Within r2SCAN meta-GGA, VN (Fm-3m) (in shear on (110) along [1-10], other stresses relaxed) (remark: in r2SCAN the structure is unstable, or nearly so, even before it's strained; run without spin, though a magnetic state lies lower at the highest stress) is found to have a relative volume change at 1.4% shear strain of 0.0 %, a relative volume change at 3.5% shear strain of 0.2 %, a relative volume change at 7% shear strain of 0.8 %, a relative volume change at 10.5% shear strain of 1.7 %, a relative volume change at 14% shear strain of 3.0 % and a relative volume change at 17.5% shear strain of 4.5 %.
PdSi (Pnma) (MnP-type structure, axes b < a < c, in shear on (010) along [100], other stresses relaxed) was studied in r2SCAN meta-GGA, where its relative volume change at 21% shear strain equals 3.3 %, its relative volume change at 24.5% shear strain equals 4.0 % and its relative volume change at 28% shear strain equals 4.4 %.
Within r2SCAN meta-GGA, ZrN (Fm-3m) ([100] compression with full transverse and shear relaxation) is found to have a relative volume change at 0.8% compressive strain of -0.5 %, a relative volume change at 2% compressive strain of -1.3 %, a relative volume change at 4% compressive strain of -2.5 %, a relative volume change at 6% compressive strain of -3.8 %, a relative volume change at 8% compressive strain of -5.0 % and a relative volume change at 10% compressive strain of -6.1 %.
An ordered alloy with Ni on 1 of 16 Cu sites in Cu (Fm-3m) (neutral Im-3m Cu<sub>15</sub>Ni cell, [110] uniaxial tensile loading, all other stresses relaxed to zero) was studied in r2SCAN meta-GGA, where its volume strain ε<sub>V</sub> in tension at ε = 1% equals 0.3 %, its volume strain ε<sub>V</sub> in tension at ε = 2.5% equals 0.7 %, its volume strain ε<sub>V</sub> in tension at ε = 5% equals 1.3 %, its volume strain ε<sub>V</sub> in tension at ε = 6.2% equals 1.5 %, its volume strain ε<sub>V</sub> in tension at ε = 7.5% equals 1.6 % and its volume strain ε<sub>V</sub> in tension at ε = 8.8% equals 1.6 %.
Within r2SCAN meta-GGA, RuSi (Pm-3m) (fully relaxed (110)[1-11] shear deformation) is found to have a relative volume change at 1.4% shear strain of 0.0 %, a relative volume change at 3.5% shear strain of 0.1 %, a relative volume change at 7% shear strain of 0.4 % and a relative volume change at 10.5% shear strain of 1.0 %.
An ordered alloy with S on 1 of 16 Mo sites in Mo (Im-3m) (neutral Mo15S cell of symmetry P4mm, in tension along [100], other stresses relaxed) was studied in r2SCAN meta-GGA (remark: the cell distorts with no load, and only one orientation of that was followed), where its volume strain ε<sub>V</sub> in tension at ε = 1% equals 0.5 %, its volume strain ε<sub>V</sub> in tension at ε = 2.5% equals 1.3 %, its volume strain ε<sub>V</sub> in tension at ε = 5% equals 2.6 %, its volume strain ε<sub>V</sub> in tension at ε = 7.5% equals 3.8 %, its volume strain ε<sub>V</sub> in tension at ε = 10% equals 4.9 % and its volume strain ε<sub>V</sub> in tension at ε = 12.5% equals 6.1 %.
Within r2SCAN meta-GGA, TiN (Fm-3m) (fully relaxed (111)[11-2] shear deformation) is found to have a relative volume change at 1.4% shear strain of 0.0 %, a relative volume change at 3.5% shear strain of 0.1 %, a relative volume change at 7% shear strain of 0.5 %, a relative volume change at 10.5% shear strain of 1.0 % and a relative volume change at 14% shear strain of 1.8 %.
Within r2SCAN meta-GGA, NbN (Fm-3m) (in hydrostatic tension) (remark: in r2SCAN the structure is unstable, or nearly so, even before it's strained) is found to have a relative volume change at 12% mean linear strain of 40.5 %, a relative volume change at 14% mean linear strain of 48.2 %, a relative volume change at 16% mean linear strain of 56.1 %, a relative volume change at 18% mean linear strain of 64.3 % and a relative volume change at 20% mean linear strain of 72.8 %.
PtSi (Pnma) (isostructural with MnP, axes chosen so that b < a < c, pulled parallel to [100], only the axial stress nonzero) was studied in r2SCAN meta-GGA (remark: in r2SCAN the structure is unstable, or nearly so, even before it's strained), where its volume strain ε<sub>V</sub> in tension at ε = 12.5% equals 5.2 %, its volume strain ε<sub>V</sub> in tension at ε = 13.8% equals 5.9 % and its volume strain ε<sub>V</sub> in tension at ε = 15% equals 6.6 %.
PtAl2 (Fm-3m) (fluorite-type structure, under a constant hydrostatic pressure of 8 GPa, in tension along [100], other stresses relaxed, stress and strain counted from the hydrostatic state) was studied in r2SCAN meta-GGA (remark: past the first instability in r2SCAN), where its volume strain ε<sub>V</sub> in tension at ε = 55% equals 15.0 %, its volume strain ε<sub>V</sub> in tension at ε = 57.5% equals 15.9 %, its volume strain ε<sub>V</sub> in tension at ε = 60% equals 16.8 %, its volume strain ε<sub>V</sub> in tension at ε = 62.5% equals 17.7 % and its volume strain ε<sub>V</sub> in tension at ε = 65% equals 18.5 %.
Within r2SCAN meta-GGA, ZrO<sub>2</sub> (P2<sub>1</sub>/c) (monoclinic baddeleyite phase, a < b < c, β = 99°, [100] tension, all other stress components relaxed) is found to have a volume strain ε<sub>V</sub> in tension at ε = 1% of 0.5 %, a volume strain ε<sub>V</sub> in tension at ε = 2.5% of 1.2 %, a volume strain ε<sub>V</sub> in tension at ε = 5% of 2.3 %, a volume strain ε<sub>V</sub> in tension at ε = 7.5% of 3.4 %, a volume strain ε<sub>V</sub> in tension at ε = 8.8% of 3.9 % and a volume strain ε<sub>V</sub> in tension at ε = 10% of 4.5 %.
CoSi (P2<sub>1</sub>3) (B20 structure, tensile strain along [111] with all other stress components zero) was studied in r2SCAN meta-GGA, where its volume strain ε<sub>V</sub> in tension at ε = 15% equals 7.1 %, its volume strain ε<sub>V</sub> in tension at ε = 17.5% equals 8.2 %, its volume strain ε<sub>V</sub> in tension at ε = 20% equals 9.4 %, its volume strain ε<sub>V</sub> in tension at ε = 22.5% equals 10.5 %, its volume strain ε<sub>V</sub> in tension at ε = 25% equals 11.6 % and its volume strain ε<sub>V</sub> in tension at ε = 27.5% equals 12.7 %.
An ordered alloy with Se on 1 of 16 Si sites in Si (Fd-3m) (R3m Si<sub>15</sub>Se cell, zero net charge, [111] tensile loading, transverse and shear stresses relaxed) was studied in r2SCAN meta-GGA (remark: the cell distorts with no load, and only one orientation of that was followed; a metastable form, as the cell has a lower one with no load), where its volume strain ε<sub>V</sub> in tension at ε = 1% equals 0.6 %, its volume strain ε<sub>V</sub> in tension at ε = 2.5% equals 1.5 %, its volume strain ε<sub>V</sub> in tension at ε = 5% equals 3.1 %, its volume strain ε<sub>V</sub> in tension at ε = 7.5% equals 4.7 %, its volume strain ε<sub>V</sub> in tension at ε = 10% equals 6.6 % and its volume strain ε<sub>V</sub> in tension at ε = 12.5% equals 8.5 %.
Within r2SCAN+rVV10, ZrS2 (P-3m1) (1T polytype, in shear on (0001) along [2-1-10], other stresses relaxed) (remark: the indices depend on the axes' setting, which may be turned 180° about c from the usual one) is found to have a relative volume change at 9.6% shear strain of 1.5 %, a relative volume change at 10.5% shear strain of 1.7 % and a relative volume change at 14% shear strain of 2.3 %.
Within r2SCAN meta-GGA, Mo3Si (Pm-3n) (Cr3Si-type structure, in shear on (001) along [010], other stresses relaxed) (remark: past the first instability in r2SCAN) is found to have a relative volume change at 31.5% shear strain of 4.0 %, a relative volume change at 35% shear strain of 5.0 %, a relative volume change at 38.5% shear strain of 6.1 % and a relative volume change at 42% shear strain of 7.5 %.
Within r2SCAN meta-GGA, CdS (F-43m) (fully relaxed (111)[11-2] shear deformation) is found to have a relative volume change at 1.4% shear strain of 0.0 %, a relative volume change at 3.5% shear strain of -0.1 %, a relative volume change at 7% shear strain of -0.2 %, a relative volume change at 10.5% shear strain of -0.5 %, a relative volume change at 14% shear strain of -0.9 % and a relative volume change at 17.5% shear strain of -1.4 %.
Ga<sub>2</sub>O<sub>3</sub> (R-3c) (corundum phase, relaxed shear deformation on the (0001) plane in the [-1100] direction) was studied in r2SCAN meta-GGA (remark: past the first instability in r2SCAN), where its relative volume change at 17.5% shear strain equals 2.8 %, its relative volume change at 21% shear strain equals 4.2 %, its relative volume change at 22.8% shear strain equals 5.1 % and its relative volume change at 24.5% shear strain equals 6.0 %.
Within r2SCAN meta-GGA, Sn (I4<sub>1</sub>/amd) (A5-type structure, uniaxial tensile stress along [110], all other stress components zero) is found to have a volume strain ε<sub>V</sub> in tension at ε = 1% of 0.5 %, a volume strain ε<sub>V</sub> in tension at ε = 2.5% of 1.1 %, a volume strain ε<sub>V</sub> in tension at ε = 5% of 2.3 %, a volume strain ε<sub>V</sub> in tension at ε = 7.5% of 3.4 %, a volume strain ε<sub>V</sub> in tension at ε = 10% of 4.2 % and a volume strain ε<sub>V</sub> in tension at ε = 12.5% of 4.8 %.
Within r2SCAN meta-GGA, Au (Fm-3m) (under uniaxial tension along [100], all other stress components relaxed) (remark: past the first instability in r2SCAN) is found to have a volume strain ε<sub>V</sub> in tension at ε = 7.5% of 1.2 %.
Within r2SCAN meta-GGA, an ordered alloy with Pb on 1 of 16 Ge sites in Ge (Fd-3m) (neutral Ge15Pb cell of symmetry F-43m, in shear on (111) along [11-2], other stresses relaxed) is found to have a relative volume change at 1.4% shear strain of 0.1 %, a relative volume change at 3.5% shear strain of 0.0 %, a relative volume change at 7% shear strain of 0.0 %, a relative volume change at 10.5% shear strain of 0.0 %, a relative volume change at 14% shear strain of -0.1 % and a relative volume change at 17.5% shear strain of -0.4 %.
Within r2SCAN meta-GGA, GeTe (R3m) (polar rhombohedral structure, in tension along [10-1-1], other stresses relaxed) is found to have a volume strain ε<sub>V</sub> in tension at ε = 7.5% of 6.1 %, a volume strain ε<sub>V</sub> in tension at ε = 8.8% of 7.0 %, a volume strain ε<sub>V</sub> in tension at ε = 10% of 8.0 % and a volume strain ε<sub>V</sub> in tension at ε = 12.5% of 9.8 %.
Within r2SCAN meta-GGA, NbAl<sub>3</sub> (I4/mmm) (tI8 D0₂₂, shear loading on (001) toward [110], all other stresses relaxed) (remark: past the first instability in r2SCAN) is found to have a relative volume change at 21% shear strain of 3.5 %, a relative volume change at 24.5% shear strain of 4.7 % and a relative volume change at 28% shear strain of 5.9 %.
Within r2SCAN meta-GGA, CdTe (F-43m) ([100] compression with full transverse and shear relaxation) is found to have a relative volume change at 24% compressive strain of -7.5 %, a relative volume change at 26% compressive strain of -8.5 % and a relative volume change at 28% compressive strain of -9.7 %.
Within r2SCAN meta-GGA, an ordered alloy with Cd on 1 of 8 In sites in InP (F-43m) (F-43m In<sub>7</sub>CdP<sub>8</sub> cell, zero net charge, [111] tensile loading, transverse and shear stresses relaxed) is found to have a volume strain ε<sub>V</sub> in tension at ε = 15% of 8.9 %, a volume strain ε<sub>V</sub> in tension at ε = 17.5% of 11.2 %, a volume strain ε<sub>V</sub> in tension at ε = 18.8% of 12.4 % and a volume strain ε<sub>V</sub> in tension at ε = 20% of 14.3 %.